HSE06 on r²SCAN geometries gives an O atom (bonded to 1 Ga and 3 Zn at 1.91 to 2.12 Å) in a-InGaZnO$_4$ (cooling rate 270 K/ps) (quenched structure 2, no defects) (remark: such values missed their lab check; a learned potential made the glass) a ¹⁷O NMR quadrupolar coupling parameter C_Q of 3.00 MHz.